First-principles data

We ran r2SCAN+rVV10 on BaMgHg2 [P4/mmm] and found that its energy width of the hyperbolic regime is 0.00 eV, its C* is 18, its L* value is 88, its a* value is -1, its yellowness (b*) is 18 and its lowest principal plasma energy is 4.19 eV.